When the reaction SbH3(g) → SbH2* + H* (dissociative adsorption) at two neighbouring top atoms (bare Si and bare Si) on Si(111) with H termination away from the reaction site (1.15 nm² slab cell) is calculated with r2SCAN+rVV10 (remark: this method missed its lab check on barriers; no saddle was found; the barrier from the intact adsorbed state is unknown), the activation barrier from the start of the path is 0.00 eV. We ran transition-state theory on rev-vdW-DF2//r2SCAN+rVV10 (no better than guessing on published processes) on the initial uptake of MoO2Cl2 after the inhibitor butanethiol (100 Pa; a layer with a one-molecule gap in each cell wherever it stays) on Cu(111) (clean) vs. a-HfO2 (6.7 OH nm⁻²) (gas-phase precursor at a pressure of 10 Pa) (remark: this method missed its lab check on sticking probabilities; first steps on ideal surfaces, not a film's selectivity; one patch of a glass that a learned potential made; the limits are for a further step that takes 1 s or no time; this approach missed its lab check on selectivity) and found that its log10 uptake-rate ratio, Cu(111) over HfO2, at 250 °C (lower bound) is -11.1 and its maximum log10 ratio of uptake rates, Cu(111) over HfO2, at 250 °C (upper bound) is -0.5. We ran ωB97M-V//ωB97X-D3(BJ) on gaseous Mo(C6H6)(CO)3⁻ (anion of: (benzene)tricarbonylmolybdenum) and found that its multiplicity of the most stable spin state is 2. When an O atom (bonded to 3 In and 1 Zn; 3.55 Å from the defect) at interstitial H (charge -1; as a hydroxyl; nearest metals Zn at 2.3 Å, In at 2.5 Å, In at 2.8 Å, Zn at 2.8 Å and Ga at 3.1 Å) in amorphous In-Ga-Zn oxide (In:Ga:Zn = 1:1:2) is calculated with r2SCAN (remark: such values missed their lab check; a learned potential made the glass; it may ionize in a larger cell; metals trap two of the electrons, and in HSE06 such forms are almost never as stable as charge +1; includes a lasting rearrangement of the glass), the oxygen-17 quadrupolar coupling C_Q is 2.78 MHz and the quadrupolar asymmetry parameter ηQ is 0.58. We ran one-shot HSE06 on r2SCAN+rVV10 orbitals and geometries on a free-standing (101) film of 8 cation layers cut from polar orthorhombic (Pca21) Hf0.5Zr0.5O2 (polar axis c, Hf and Zr in alternate planes, with 1 × (F⁻ added on the positive face and H⁺ added on the negative face) per 37 Å² cell) (remark: this method missed its lab check; sensitive to the arrangement of H; the k-mesh can miss a band edge) and found that its bulk-referenced IP on the positive side of the polarization is 7.74 eV and its ionization energy (IE) from the bulk VBM at the face with negative polarization charge is 6.89 eV. When a neutral H atom interacting with a neutral Fe atom in vacuum (ΔE = E_pair − ΣE_atom, lowest electronic state identified) is calculated with scalar-relativistic r2SCAN (remark: not checked against measurements), the two-body interaction energy at 0.25 Å separation is 394.2 eV, the two-body interaction energy at 0.3 Å separation is 259.2 eV, the two-body interaction energy at 0.35 Å separation is 174.8 eV, the two-body interaction energy at 0.4 Å separation is 120.8 eV, the two-body interaction energy at 0.45 Å separation is 85.37 eV and the two-body interaction energy at 0.5 Å separation is 61.60 eV. When the reaction MoCp2Cl2* → MoCpCl2* + (Cp)* on Mo(110) is calculated with harmonic transition-state theory on optB88-vdW//rev-vdW-DF2 (remark: the same calculation in rev-vdW-DF2 missed its lab check on barriers; the path may rise further; it probably has a faster way to split; only an estimate, as no saddle converged; further bonds break past the saddle), the base-10 logarithm of the forward reaction rate constant in s⁻¹ at 200 °C is 11.8, the base-10 logarithm of the forward reaction rate constant in s⁻¹ at 300 °C is 12.0, the base-10 logarithm of the forward reaction rate constant in s⁻¹ at 400 °C is 12.2, the common logarithm of the rate constant of the back reaction in s⁻¹ per site, at 300 °C and unit coverages is -13.4 and the log₁₀ of the surface reaction probability per collision from the gas phase at 300 °C is 0.0. We ran r2SCAN with semicore states on an In atom (bonded to 5 O at 2.06 to 2.23 Å) in low-density a-InGaZnO4 (ρ = 4.75 g/cm³) (quenched structure 2, no defects) (remark: such values missed their lab check, which had only other elements; a learned potential made the glass) and found that its ¹¹⁵In C_Q is -180 MHz. We ran r2SCAN on polar orthorhombic (Pca21) HfO2 with Sn on 6.25% of the cation sites and uncompensated vacancies on 3.12% of the O sites (stress-free, one quasi-random Hf30Sn2O62 cell, uniform polarization reversal through the tetragonal structure) (remark: the same calculation in r2SCAN+rVV10 missed its lab check; the tetragonal structure is distorted; real films switch at far lower fields) and found that its forward-switching intrinsic Ec, from the steepest gradient of the energy–polarization path is 14.7 MV/cm and its intrinsic coercive field from the maximum slope of the switching path, backward is 9.0 MV/cm. When a vacancy of Al in theta-Al2O3 (C2/m) (charge -1, spin 1, on the Al site with 4 O at a mean 1.77 Å, about C2h symmetry, nucleus: Al with 4 O at 1.75 to 1.80 Å, 4.33 Å from the atom with the most spin, mean of 4 alike) is calculated with r2SCAN on HSE06 geometries (remark: the isotropic part lacks core polarization), the ²⁷Al isotropic hyperfine coupling constant is 0.34 MHz and the axial hyperfine coupling constant b of ²⁷Al with A∥ = a + 2b is 0.15 MHz. When the reaction CHOH* → COH* + H* on Si-terminated PtSi(011) (axes b < a < c) is calculated with harmonic transition-state theory on optB88-vdW//rev-vdW-DF2 (remark: the same calculation in rev-vdW-DF2 missed its lab check on barriers), the base-10 logarithm of the forward reaction rate constant in s⁻¹ at 200 °C is -2.5, the base-10 logarithm of the forward reaction rate constant in s⁻¹ at 300 °C is 0.2 and the base-10 logarithm of the forward reaction rate constant in s⁻¹ at 400 °C is 2.1. We ran HSE06 on a defect pair of As replacing Si and P replacing Si in α-quartz SiO2 (charge +1, spin 1/2, about C1 symmetry, nucleus: O with 1 Si at 1.65 Å and 1 As at 1.72 Å, 1.72 Å from the atom with the most spin) (remark: this charge is never the stable one) and found that its site-projected net spin of p character (PAW sphere) is 0.038 electrons. We ran r2SCAN+rVV10 on Re_Zr in free-standing monolayer 1T-ZrSe2 and found that its most stable charge state for EF at midgap is 0.00 e. We ran HSE06-D3(BJ)//r2SCAN+rVV10 with a ωB97M-V cluster correction on the reaction H2(g) + Cl* → H* + HCl(g) (exchange with a surface group; the two bonds swap partners) at a surface Ge atom on Cl-terminated Ge(111) (1.25 nm² slab cell) (remark: not checked against measurements) and found that its adsorption energy prior to reaction, negative for binding is -0.04 eV, its E_rxn (separated products vs. separated reactants) is 0.49 eV, its reaction energy excluding product desorption (separated reactants to adsorbed products) is 0.29 eV and its energy cost of desorbing the gaseous product from the surface is 0.20 eV. When an O atom (bonded to 3 In; 3.54 Å from the defect) at an O vacancy (charge +2; the missing O was bonded to 2 In and 1 Ga; nearest metals In at 2.1 Å, In at 2.2 Å, Ga at 2.2 Å, In at 3.2 Å and In at 3.9 Å) in amorphous 4:1:1 indium-gallium-zinc oxide is calculated with LAK on r2SCAN geometries (remark: such values missed their lab check; a learned potential made the glass), the oxygen-17 quadrupolar coupling C_Q is 4.17 MHz. We ran LDA on polar o-Hf0.5Zr0.5O2 co-doped with cation-site Nb (6.25%) and anion-site N (3.12%) (stress-free, single Hf15Zr15Nb2O62N2 special quasirandom structure, collective polarization reversal through the Pbcm intermediate with oxygen crossing the cation planes) (remark: not checked against measurements) and found that its ferroelectric switching barrier is 146.6 meV per formula unit, its energy of the polarization-reversed state with respect to the starting state, for a fixed dopant arrangement is 5.8 meV per formula unit and its half of the polarisation reversal 2P_s along the c-axis is 66.6 μC/cm2. We ran r2SCAN+rVV10 on Pca2_1 HfO2:(Y,Ce) with 6.25% Y and 3.12% Ce on the cation sublattice and 1.56% charge-compensating V_O on the O sublattice (fully relaxed, one Hf29Y2CeO63 SQS, uniform switching through the tetragonal P4_2/nmc structure) and found that its saddle-point volume per cation site is 33.63 Å³ and its computed energy gap (at the transition state) is 2.47 eV. When the reaction Mo(PhEt)2 → C16H19Mo* + H* (by C-H scission; Mo(PhEt)2 = bis(ethylbenzene)molybdenum) at a full inhibitor layer of 3-hexyne (bound by hexyne → C6H9* + ½ H2; 3.4 per nm²), less one molecule per cell, on bare W(110) (1.48 nm² cell, gas at 10 Pa) is calculated with transition-state theory on r2SCAN+rVV10 (remark: not checked against measurements; a structure isn't fully relaxed; with estimated vibrations), the decadic logarithm of the reaction probability per incident molecule at 250 °C is -2.1. We ran PBEsol on Pca2_1 ZrO2:(Ga,Sc) with 3.12% Ga and 3.12% Sc on the cation sublattice and 1.56% charge-compensating V_O on the O sublattice (relaxed lattice parameters and positions (zero stress), one Zr30GaScO63 SQS, no configurational averaging) (remark: not checked against measurements) and found that its polycrystalline bulk modulus in the Hill approximation is 201 GPa and its GH is 93 GPa. When Li2RhGa (F-43m) is calculated with PBEsol + Boltzmann transport (remark: the same calculation in r2SCAN missed its lab check), the EMFP at 295 K (ρλ product / phonon-limited resistivity) is 12.2 nm and the current-weighted electron MFP at 295 K is 12.7 nm. We ran ωB97M(2)//PBE0-D3(BJ) on the gas-phase reaction W2Br10 → 2 WBr5 (remark: not checked against measurements; spin-orbit coupling is treated only roughly; a ground state's spin is unsure) and found that its ΔH_diss at 298 K is 77.9 kJ/mol. We ran transition-state theory with Eckart tunneling on PBE0-D3(BJ)//ωB97X-D3(BJ) on the gas-phase ligand exchange Ir(acac)(CO)2 + SiH(CH3)3 → IrH(CO)2 + Si(CH3)3(OC(CH3)(CHC(CH3)(O))) (acac: acetylacetonate) (remark: not checked against measurements) and found that its log10 k at 100 °C (high-pressure limit, k in cm³ molecule⁻¹ s⁻¹) is -30.1, its log10 k at 200 °C (high-pressure limit, k in cm³ molecule⁻¹ s⁻¹) is -27.0, its log10 k at 300 °C (high-pressure limit, k in cm³ molecule⁻¹ s⁻¹) is -25.0 and its log10 k at 400 °C (high-pressure limit, k in cm³ molecule⁻¹ s⁻¹) is -23.5. We ran r2SCAN+rVV10 on the short-circuited Zr(0001)/Pca2_1-Hf0.5Zr0.5O2(001)/Zr(0001) heterostructure (8-cation-layer ordered-alloy film, hcp Zr coherently strained to it, single domain, atomically abrupt interfaces, cubic fluorite as the polarization reference) (remark: not checked against measurements; the electrode is strained by up to 6.6%; an electrode reconstructed) and found that its polarization along the film normal for the mid-film structure at zero electric field, with respect to cubic fluorite is 60.7 μC/cm2, its electric flux density at the center of the film is 61.9 μC/cm2 and its strain normal to the interface at the film's mid-thickness, taking bulk with the same in-plane lattice as zero is -0.3 %. When Re replacing Hf in m-HfO2 (N↑ − N↓ equivalent to 3 μB at q = 0 and 2 μB at q = -1) is calculated with DD-r2SCAN + one-dimensional multiphonon theory with HSE06 coupling (remark: such values missed their lab check badly, and real capture can be far faster), the electron-capture cross section of the 0 charge state at 300 K, direct multiphonon process is 5.4e-16 cm².